Simulation summary

Task: estimate the r²SCAN on HSE06 geometries result for the Al_Si–Zr_Si complex in α-quartz silica in P3221 (charge 0, spin 1/2, about C1 symmetry, nucleus: O with 1 Si at 1.61 Å and 1 Al at 1.73 Å, 2.39 Å from the atom with the most spin) (remark: HSE06, which gave the structure, may spread the hole too far; in a test radical the isotropic part was over 25% off the all-electron value).
Answer: isotropic hyperfine interaction with the oxygen-17 nucleus -43.8 MHz and anisotropic ¹⁷O hyperfine coupling constant b (A∥ = a + 2b) -44.0 MHz

Q: What does r²SCAN+rVV10 give for an individual copper atom adsorbed on the (111) surface of platinum under an equibiaxial compressive strain of 1.5% (remark: this method missed its lab check on metal adatoms; the program warned about an electronic state)?
A: The Eb of the adatom relative to the free atom (negative = bound) is -3.657 eV.

Task: estimate the LAK ΔSCF on r²SCAN geometries result for an Al atom (bonded to 3 O at 1.73 to 1.78 Å and 1 N at 1.84 Å; bonded to the added N; 3.0 Å into the amorphous Al2O3 from the electrode's outer plane) at N on O's site (1.2 Å outside the electrode's outer plane) in a stack of amorphous Al2O3 between W(110) electrodes with 6.2 more O per nm² (remark: atoms' shifts narrowly missed their lab check; one small model of the interface; the stack has a lower, rebuilt form; the oxide's binding energies are probably too high).
Answer: Al 2p BE (vs. EF, calibrated to one measured line) 74.36 eV

Q: What does RPBE//r²SCAN+rVV10 give for the ligand transfer F* + BBr3 → Br* + BFBr2, which hands Br to a top Hf atom (originally bonded to 6 F) on (100) facet of HfF4 (A = 1.52 nm² per surface cell) (remark: not checked against measurements)?
A: The energy of the most strongly bound state found relative to the separated reactants is 0.18 eV and the ΔE_rxn from the most strongly bound state found to the separated products is -0.39 eV.

Q: What does r²SCAN give for P on Ge's site next to Y on Ge's site in α-quartz GeO2 in P3121 (charge 0)?
A: The O Bader charge (one atom, 3.0 Å from the defect center) is -1.46 e, the O Bader charge (one atom, 3.4 Å from the defect center) is -1.31 e, the Ge Bader charge (one atom, 3.4 Å from the defect center) is 2.53 e, the Ge Bader charge (one atom, 3.9 Å from the defect center) is 2.54 e, the Ge Bader charge (one atom, 4.1 Å from the defect center) is 2.48 e and the Ge Bader charge (one atom, 4.3 Å from the defect center) is 2.49 e.

Task: estimate the r²SCAN+rVV10 on rev-vdW-DF2 geometries result for an ordered monolayer of the thiol C12H26S (R-SH → RS* + ½ H2, R = dodecyl) on unmodified copper (110) (3.72 × 10¹⁴ molecules/cm², 1 per cell) (remark: not checked against measurements).
Answer: WF of the uncoated surface 4.55 eV

Task: estimate the HSE result for a Pt_i center in ordered In0.5Al0.5P in P-4m2 (remark: a lower state may be missing; spin-orbit coupling matters here, and is left out; less sure for a partly filled d or f shell; this method missed its lab check).
Answer: (0/+1) charge transition level above the VBM 0.47 eV and (0/+1) charge transition level below the CBM 1.79 eV

Task: estimate the r²SCAN with semicore states result for an O atom (bonded to 3 In and 1 Ga at 1.89 to 2.28 Å) in non-crystalline In-Ga oxide of metal composition In:Ga = 2:1 (quenched structure 8, no defects) (remark: such values missed their lab check; a learned potential made the glass).
Answer: C_Q(¹⁷O) 2.86 MHz

Q: What does rev-vdW-DF2 give for BiRh(O2CCF3)4(cr) (molecular crystal, space group No. 33, 4 formula units per primitive cell)?
A: The d_avg(Rh–O) is 2.032 angstrom, the d_avg(Bi–O) is 2.428 angstrom, the mean bridged Bi-Rh distance is 2.584 Å, the shortest F···C contact between neighbouring molecules is 2.85 angstrom, the min. intermol. F-F dist. is 2.66 angstrom and the shortest F···O contact between neighbouring molecules is 2.77 angstrom.

Task: estimate the HSE06 on r²SCAN geometries result for an O atom (bonded to 1 Ga and 3 Zn; 3.34 Å from the defect) at an O vacancy holding one H (charge -1; as H on metal; the missing O was bonded to 1 Ga and 3 Zn; nearest metals Ga at 1.7 Å, Zn at 1.9 Å, Zn at 2.1 Å, Zn at 2.3 Å and Ga at 3.5 Å) in non-crystalline Ga-Zn oxide of metal composition Ga:Zn = 1:2 (remark: such values missed their lab check; a learned potential made the glass; metals trap two of the electrons, and in HSE06 such forms are almost never as stable as charge +1).
Answer: C_Q(¹⁷O) -2.83 MHz

Q: What does optB88-vdW//rev-vdW-DF2 give for CHNH2 adsorbed on Al-terminated D023-ZrAl3(110) (remark: the same calculation in rev-vdW-DF2 missed its lab check)?
A: The ΔEf (vs. CH4(g), NH3(g), H2(g)) is 1.18 eV.

Q: What does r²SCAN+rVV10//rev-vdW-DF2 give for Ru(acac)3* → Ru(acac)2* + acac* on Al-precovered Ru(0001) (13.2 Al/nm²) (1.59 nm² cell, acac: acetylacetonate) (remark: the same calculation in rev-vdW-DF2 missed its lab check on clean surfaces' barriers; the surface itself rearranges; the search may have missed a lower arrangement of the layer; DFT didn't follow the whole path)?
A: The energy barrier for the surface reaction from the adsorbed initial state is 0.43 eV and the transition-state energy relative to the gas-phase reactant is -2.48 eV.

Q: What does GGA-PBEsol give for random substitution of iridium by gallium in iridium in Fm-3m (defect-to-lattice-site ratio 12.0:100)?
A: The typical Ga–Ga NN distance is 2.83 angstrom, the typical separation of Ga from its nearest Ir neighbour is 2.67 angstrom and the typical Ir–Ir NN distance is 2.68 angstrom.

Task: estimate the DD-PBE0 on r²SCAN geometries result for an extra Ni atom in porous organosilicate glass (SiCOH) with two methyl groups to three Si (charge -1, Fermi level at mid-gap, mean over cells' lowest sites) (remark: not checked against measurements; the glass is a bond-switching model).
Answer: solution energy referenced to the isolated Ni atom 2.73 eV

Task: estimate the harmonic transition-state theory on RPBE//rev-vdW-DF2 result for the surface dissociation step Hf(NH3)F* + * → Hf(NH3)* + F* on Hf/N-terminated HfN(100).
Answer: lg(k_fwd/s⁻¹) at 200 °C 1.0, lg(k_fwd/s⁻¹) at 300 °C 2.9, lg(k_fwd/s⁻¹) at 400 °C 4.3 and log10 of the reverse rate coefficient in s⁻¹ per surface site at 300 °C, for unit coverages of the reacting species 5.9

Q: What does HSE06 on r²SCAN+rVV10 geometries give for HfO2:(La,P) in the polar Pca2₁ phase, on 3.12% and 3.12% of cation sites respectively (cell relaxed to zero stress, single Hf30LaPO64 SQS, all units switched together via the tetragonal structure) (remark: not checked against measurements; the tetragonal structure is distorted)?
A: The energy barrier to polarisation reversal, ΔEb is 34.1 meV per formula unit.

Task: estimate the HSE06 on r²SCAN geometries result for an O atom (bonded to 1 In and 3 Zn; 3.20 Å from the defect) at an O vacancy holding two H (charge 0; as two H on metals; the missing O was bonded to 2 In and 2 Zn; nearest metals Zn at 1.9 Å, In at 2.2 Å, In at 2.5 Å, Zn at 2.7 Å and Zn at 3.6 Å) in non-crystalline In-Zn oxide of metal composition In:Zn = 1:5 (remark: such values missed their lab check; a learned potential made the glass; the sign means little, as η is near 1).
Answer: C_Q(¹⁷O) -1.75 MHz

Q: What does HSE give for dangling bond on a C atom bonded to three C, near the interface of SiO2 on diamond(111) (0.9 Å into the diamond from interface 1) (remark: one site in one model; this method failed its lab check on Si and SiC)?
A: The transition level above valence band of diamond (+1/0) is 0.01 eV, the transition level below conduction band of diamond (+1/0) is 5.28 eV, the thermodynamic charge-state transition energy (+1/0) measured from the valence band top of amorphous SiO2 is 3.66 eV, the thermodynamic transition level (+1/0), energy below the conduction band minimum of amorphous SiO2 is 3.81 eV, the transition level above valence band of diamond (0/-1) is 3.21 eV and the transition level below conduction band of diamond (0/-1) is 2.08 eV.

Task: estimate the r²SCAN+rVV10 on rev-vdW-DF2 geometries result for an ordered monolayer of the phosphonic acid C8H19O3P (R-PO(OH)2 → RPO3H* + H*, R = octyl, H* on a surface anion) on bare GaN(10-10) surface (remark: not checked against measurements; a small difference, which magnifies errors; at one density or more, protons moved, so the layer isn't quite the equation's product).
Answer: grafting energy per additional molecule between grafting densities of 2.43 and 3.04 nm⁻² (negative = favourable) -6.6 eV and grafting energy per additional molecule between grafting densities of 3.04 and 4.06 nm⁻² (negative = favourable) -2.4 eV

Q: What does PBE0-D3(BJ) on r²SCAN+rVV10 geometries give for one Kr atom in SnO2 (amorphous) (most stable site in a single supercell, center 1.43 Å from the nearest unperturbed host atom, shortest guest–host distance d(Kr–O) = 2.61 Å) (remark: not checked against measurements; a learned potential made the glass; bonds of the glass change)?
A: The insertion energy (from the gas phase, negative when bound) is 2.15 eV.

Task: estimate the HSE result for interstitial Au in Mg3CdTe4 in P-43m (an ordered alloy) (remark: a lower state may be missing; a further charge may be stable; this method missed its lab check).
Answer: max. stable charge state q 1 e and lowest stable defect charge state -1 e

Q: What does GGA-PBEsol give for the band of the C-C stretch of CH bonded to two C and Co (the lower in wavenumber of 2 such; one mode per cell) at the reacting site after the step CoCp(CO)2 → Co(C5H5)(CO)* + CO* on Mo(110) (clean) (A_cell = 1.1 nm²) (remark: not checked against measurements; the product may have lower forms)?
A: The out-of-plane IR intensity per cell is 1.7 km/mol.

Task: estimate the G0W0@ωB97X-D3(BJ)//ωB97X-D3(BJ) result for gaseous Sn(OH)(iPr-amd) (name: (N,N'-diisopropylacetamidinato)(hydroxo)tin) (remark: not checked against measurements).
Answer: vertical ionization energy from occupied level 14 (counted from the HOMO, degenerate levels as one) 15.4 eV, vertical ionization energy from occupied level 15 (counted from the HOMO, degenerate levels as one) 16.5 eV, vertical ionization energy from occupied level 16 (counted from the HOMO, degenerate levels as one) 16.9 eV, vertical ionization energy from occupied level 17 (counted from the HOMO, degenerate levels as one) 17.7 eV, vertical ionization energy from occupied level 18 (counted from the HOMO, degenerate levels as one) 19.0 eV and vertical ionization energy from occupied level 19 (counted from the HOMO, degenerate levels as one) 20.3 eV

Task: estimate the HSE06 on r²SCAN+rVV10 geometries result for a perovskite superlattice with BaTiO3 and BaSnO3 layered parallel to the (110) plane (repeating sequence of 1 then 1 cation planes, unstressed cell) (remark: not checked against measurements).
Answer: ΔE vs. 0.5 BaTiO3 (perovskite) + 0.5 BaSnO3 (perovskite) -18.2 meV per formula unit

Q: What does B3LYP-D4/C-PCM give for the aqueous cleavage of the Hf-N bond of HfF3-NH2 (a cluster model of the oxidised surface of a nitride of Hf) by HF with H3O⁺ (3 further explicit waters, etchant at 1 mol/L, its parts already together, a path on which the metal first binds the new group) (remark: this method missed its lab check; the metal has fewer neighbors than in many solids, so may react far more easily than its film; the metal may hold too few waters; ωB97M-V's barriers on metals are below measured ones)?
A: The Gibbs free energy rise ΔG (25 °C, between the two barrier-defining points of ωB97M-V) is 62.2 kJ/mol.

Q: What does HSE give for complex of one oxygen vacancy and 2 hydrogen atoms near the a-HfO2/a-SiO2 interface (depth in a-HfO2 = 1.2 Å, relative to interface 1) (remark: one site in one model; the passivant doesn't stay bonded at the defect; this method missed its lab check)?
A: The Fermi-contact term A_iso for Hf-177, atom of highest spin density, q = +3 is 351.8 MHz.

Q: What does r²SCAN molecular dynamics give for the recoil ejection of O from the surface of initially bare TiN(100), with N replaced by O at 1.4 per nm² (single recoil event of 8.929 eV, O knocked outward at 0° to the surface normal, starting 0.14 Å below the highest atom, 5 O-Ti bonds to the substrate, 0.71 nm² supercell at 0 K)?
A: The ΔE_pot(t = 5.25 fs) is 0.54 eV, the ΔE_pot(t = 10.77 fs) is 1.71 eV, the ΔE_pot(t = 15.81 fs) is 2.99 eV, the ΔE_pot(t = 22.83 fs) is 4.72 eV, the ΔE_pot(t = 31.69 fs) is 6.28 eV and the ΔE_pot(t = 41.08 fs) is 7.26 eV.

Q: What does LAK ΔSCF on r²SCAN geometries give for an O atom (neighbours Ga at 1.93 Å (which has 5 O), Ga at 1.99 Å (5 O), Ga at 2.03 Å (4 O), In at 2.28 Å (5 O); 2.35 Å from the defect) at an O vacancy (charge 0; the missing O was bonded to 1 In and 2 Ga; nearest metals Ga at 1.6 Å, Ga at 1.8 Å, In at 2.5 Å, Ga at 3.0 Å and Zn at 3.2 Å) in amorphous In-Ga-Zn oxide (In:Ga:Zn = 1:3:2) (remark: not checked against measurements; a learned potential made the glass)?
A: The O 1s binding energy relative to the average for oxygen in the defect-free film is 0.18 eV.

Q: What does HSE06-D3(BJ)//r²SCAN+rVV10 give for the etch step (*Ge)2(*GeH)GeH + N2O(g) → (*Ge)2GeH-O-*GeH + N2(g) (N2O inserting O into the Ge-Ge dimer bond) on Ge(100)-(2×1), with one H on each dimer atom (1.28 nm² cell) (remark: r2SCAN+rVV10 missed its lab check on barriers; a lower path may exist)?
A: The E_act (adsorbed reactants → TS) is 1.85 eV, the transition-state energy relative to the separated reactants is 1.69 eV, the E(TS) − E(adsorbed products) is 4.68 eV and the maximum energy increase from any state to any later state along the reaction path, counting desorption is 1.85 eV.

Q: What does r²SCAN give for a C_i center in sphalerite (zinc sulfide) (remark: the spin is unsure; a lower state may be missing)?
A: The local magnetic moment on the C atom in charge state +1, within its PAW sphere is 0.20 Bohr magnetons and the local magnetic moment on the C atom in charge state -1, within its PAW sphere is 0.19 Bohr magnetons.

Task: estimate the r²SCAN + one-dimensional multiphonon theory with HSE06 coupling result for the Al_Si–O_N complex in beta-silicon nitride in P63/m (N site, CN = 3 (Si), d_avg = 1.73 Å, M = 0 μB (q = 0), 1 μB (q = -1)) (remark: one charge is never the lowest (negative U); one vibration describes it poorly; other routes probably dominate; such values missed their lab check badly, and real capture can be far faster).
Answer: σp(T = 300 K) for direct multiphonon capture of a hole at a defect of charge -1 2e-20 cm²

Task: estimate the HSE06-D3(BJ) on r²SCAN+rVV10 geometries result for an antiparallel bilayer of GaSe-type AlS in AbbA AccA stacking (site letters run upward through the stack, cations lowercase and anions uppercase) (remark: not checked against measurements; sensitive to the layer spacing, which this method didn't relax).
Answer: E − E(AbbA BaaB) 77.52 meV per unit cell